Calculated properties

According to PBEsol, the (1 1 0) face of Au1 Cu1 Hf1 Zn1 in F-43m, cubic (6.7 Å film) has a surface energy of 1.7 J/m².
At the mBEEF level, the (0001) face of Al1 Mg2 Pd1 in P63/mmc, hexagonal (4.3 Å film) (remark: doubtful: it includes the strain energy of another functional's geometry) shows a surface energy of 0.9 J/m².
At the r²SCAN+rVV10 level, the (110) surface of InSb-IV in Cmcm (4.3 Å film) (remark: doubtful: it includes the strain energy of another functional's geometry) shows a surface energy of 0.6 J/m².
At the PBEsol level, the (11-20) surface of rock-salt SnTe in Fm-3m (17.8 Å film) shows a surface energy of 0.4 J/m².
At the PBEsol level, the (0001) face of Co2 Ni3 Pt1 in R-3m, rhombohedral (6.2 Å film) shows a surface energy of 1.9 J/m².
At the PBEsol+U level, the (11-20) surface of CsTlZn2Sb2 in P-3m1 (11.3 Å film) (remark: doubtful: it includes the strain energy of another functional's geometry) shows a surface energy of 0.4 J/m².
At the r2SCAN level, the (1 1 0) face of Co4 Rh1 in I4/mmm, tetragonal (3.6 Å film) shows a surface energy of 2.3 J/m².
According to HSE06, the (1 0 1) face of Ba3 In2 O4 S2 in I4/mmm, tetragonal (8.4 Å film) has a surface energy of 0.7 J/m².
According to PBEsol, the (11-20) face of Ba1 F6 V1 in R-3m, rhombohedral (11.1 Å film) has a surface energy of 0.2 J/m².
According to PET-OMat-S+D3(BJ) (machine-learned potential), the (0 1 0) face of Li2 Te3 U1 in C2/m, monoclinic (19.1 Å film) has a surface energy of 1.0 J/m².
At the HSE06 level, the (11-20) surface of Y2C in P-3m1 (7.1 Å film) (remark: doubtful: it includes the strain energy of another functional's geometry) shows a surface energy of 1.1 J/m².
According to HSE06, the (0001) face of Au1 Pt2 in P-3m1, trigonal (7.0 Å film) (remark: doubtful: it includes the strain energy of another functional's geometry) has a surface energy of 1.4 J/m².